Q: What does r2SCAN + transition-state theory give for missing oxygen atom in a low-density amorphous InGaZnO₄ network of 5.53 g/cm³ (mean value over samples) (remark: a learned potential made the glass; not checked against measurements)?
A: The log10 of the defect's diffusivity in cm²/s (at 100 °C, Fermi level at the conduction band minimum, with trapping at charge 0) is -20.4, the log10 of the defect's diffusivity in cm²/s (at 200 °C, Fermi level at the conduction band minimum, with trapping at charge 0) is -16.4, the log10 of the defect's diffusivity in cm²/s (at 300 °C, Fermi level at the conduction band minimum, with trapping at charge 0) is -13.9 and the log10 of the defect's diffusivity in cm²/s (at 400 °C, Fermi level at the conduction band minimum, with trapping at charge 0) is -12.1.